Computed values

Compound; Symmetry; System; Functional; Remark; Result
Al4PAs3; I-42m; Ge substituting for P, 1 in 5; r2SCAN+rVV10; doubtful: the moment doesn't fit the electron count, so bands are partly filled on this k-mesh; "total spin moment ms of the cell 0.547 μB; maximum local spin moment 0.076 μB"
Mo4SSe4Te3; Cm; neutral Se vacancy (site 2 of 4), 24-atom cell; DFT-LDA; -; "total spin moment ms of the cell 0.001 μB; maximum local spin moment 0.001 μB"
LiNbO3-type ZnTiO3; R3c; point defect Cd_Ti, substituted fraction x = 1/8; r2SCAN meta-GGA; -; "total spin moment ms of the cell 2 μB; maximum local spin moment 0.301 μB"
scheelite-type YVO4; I41/a; Fe substituting for V, 1 in 4; PBEsol+SOC; -; "total spin moment ms of the cell 2.994 μB; maximum local spin moment 2.103 μB; maximum absolute local orbital moment 0.034 μB"
MgVO3; Cmcm; Mo substituting for Mg, 16.7% Mo; rMS-RPBEl; -; "total spin moment ms of the cell 8 μB; maximum local spin moment 1.972 μB"
akimotoite (MgSiO3); R-3; Br substituting for O, 16.7% Br; r2SCAN+D3(BJ); -; "total spin moment ms of the cell 1 μB; maximum local spin moment 0.126 μB"
Rb2BaO2; C2/m; Na substituting for Ba, 1 in 7; DFT (PBEsol); -; "total spin moment ms of the cell 1 μB; maximum local spin moment 0.085 μB"
SiO2; Ama2; P substituting for O (site 3 of 3), 1 in 24; DFT (PBEsol); -; "total spin moment ms of the cell 1 μB; maximum local spin moment 0.432 μB"
NiTiO3; R3c; point defect Cu_Ni, substituted fraction x = 1/8; DFT (PBEsol); not the ground state; "total spin moment ms of the cell 13 μB; maximum local spin moment 1.483 μB"
double perovskite Ba2ScSbO6; -; point defect P_O, substituted fraction x = 1/24; r2SCAN+D3(BJ)-ATM; -; "total spin moment ms of the cell 1 μB; maximum local spin moment 0.416 μB"
Cs2NaTlF6; Fm-3m; point defect Si_Tl, substituted fraction x = 1/4; r2SCAN meta-GGA; doubtful: the k-mesh, or the interpolation on it, may be too coarse; "total spin moment ms of the cell 0.476 μB; maximum local spin moment 0.041 μB"
davemaoite (CaSiO3); Pm-3m; point defect Gd_Ca, substituted fraction x = 1/8; DFT (PBEsol); doubtful; "total spin moment ms of the cell 6.654 μB; maximum local spin moment 6.478 μB"